DFT results

According to RPBE on rescaled r2SCAN geometries, cleavage through a sheet of Se on Si sites in the (111) plane of CoSi2 (space group Fm-3m) (fluorite-type structure, 2.05 Se per nm² or 1 per 4 primitive cells of the plane, neutral cell, cut between atomic planes 1.53 Å apart, with Si outermost on both sides) (remark: not checked against measurements) has an E_seg per Se atom (bulk → relaxed cleavage surface, negative values weaken cohesion) of -2.20 eV, a relative change in relaxed W_sep vs. the pure crystal of -26.7 % and an ideal work of separation to form two relaxed surfaces of 1.925 J/m^2.